Simulation summary

transition-state theory on rev-vdW-DF2//r2SCAN+rVV10 gives the reaction O-H* + Si2Cl6 → O-SiCl3* + SiHCl3 (first ligand exchange; SiCl3 = trichlorosilyl) on OH-terminated amorphous SiO2 (4.1 OH nm⁻²) (1.45 nm² supercell) (remark: r2SCAN+rVV10 missed its lab check on barriers; a lower path may exist; one patch of a glass that a learned potential made) a log10 of the number of barrier crossings per second per free site from the gas at 1 Torr and 100 °C of -12.0, a log10 of the number of barrier crossings per second per free site from the gas at 1 Torr and 200 °C of -9.6, a log10 of the number of barrier crossings per second per free site from the gas at 1 Torr and 300 °C of -7.9, a log10 of the number of barrier crossings per second per free site from the gas at 1 Torr and 400 °C of -6.8, a log_10 k(100 °C) for barrier crossing by the adsorbed reactant (k in s⁻¹) of -8.3 and a log_10 k(200 °C) for barrier crossing by the adsorbed reactant (k in s⁻¹) of -4.1.